Simulation summary

Calculations on BaHgBe2F8 [C2/m] with DFT (r2SCAN) yield a hole mass (along b) of 8.1 m_e and a hole mass (normal to the bc plane) of 11 m_e.
Calculations on In2VF6 [P21/c] with r2SCAN+U yield a hole mass (normal to the ab plane) of 0.54 m_e, a hole mass (along a) of 4.9 m_e and a hole mass (along b) of 5.0 m_e.
With DFT (r2SCAN), we obtain for AgCu2RuF8 [P-1] a hole mass (at 24° from the normal to the bc plane) of 2.0 m_e, a hole mass (at 24° from the normal to the ac plane) of 2.7 m_e and a hole mass (at 10° from [111]) of 4.3 m_e.
Calculations on Ra2La2NiW2O12 [#166] with r2SCAN+U yield a hole mass (in the ab plane) of 1.4 m_e and a hole mass (along c) of 32 m_e.